At the PBEsol on HSE06 geometries level, the $\mathrm{F_{O}}$-$\mathrm{Ca_{Al}}$ complex in corundum (Al$_{2}$O$_{3}$) (q = +2, S = 1, approximate C1 symmetry) shows a net spin magnetization summed over all Al sites of -0.01 electrons, a net spin magnetization summed over all Ca sites of 0.03 electrons, a net spin magnetization summed over all F sites of 0.00 electrons and a net spin magnetization summed over all O sites of 1.98 electrons.

At the DD-PBE0 on HSE06 geometries level, the $\mathrm{Sc_{Al}}$-$\mathrm{Be_{Al}}$ complex in 2H-AlN (spin-1/2 center with charge 0 and roughly C1 symmetry) shows a net spin magnetization summed over all Al sites of 0.01 electrons, a net spin magnetization summed over all Be sites of 0.01 electrons, a net spin magnetization summed over all N sites of 0.99 electrons and a net spin magnetization summed over all Sc sites of 0.00 electrons.

At the hybrid DFT (HSE06) level, the $\mathrm{B_{Ga}}$-$\mathrm{Al_{Ga}}$ complex in hexagonal GaN (spin-1/2 center with charge +1, near-Cs symmetry) shows a net spin magnetization summed over all Al sites of 0.00 electrons, a net spin magnetization summed over all B sites of 0.00 electrons, a net spin magnetization summed over all Ga sites of -0.01 electrons and a net spin magnetization summed over all N sites of 1.01 electrons.

At the hybrid DFT (HSE06) level, the $\mathrm{H_{i}}$-$\mathrm{Al_{Si}}$ complex in HfSiO$_{4}$ (space group I4$_{1}$/amd) (spin-1/2 center with charge +1 and roughly C1 symmetry) shows a net spin magnetization summed over all Al sites of 0.00 electrons, a net spin magnetization summed over all H sites of 0.00 electrons, a net spin magnetization summed over all Hf sites of -0.02 electrons, a net spin magnetization summed over all O sites of 1.02 electrons and a net spin magnetization summed over all Si sites of 0.00 electrons.

At the hybrid DFT (HSE06) level, the $\mathrm{Al_{Si}}$-$\mathrm{Al_{Si}}$ complex in Si$_{2}$N$_{2}$O (space group Cmc2$_{1}$) (spin-1/2 center with charge -1 and roughly C1 symmetry) shows a net spin magnetization summed over all Al sites of 0.00 electrons, a net spin magnetization summed over all N sites of 0.94 electrons, a net spin magnetization summed over all O sites of 0.05 electrons and a net spin magnetization summed over all Si sites of 0.01 electrons.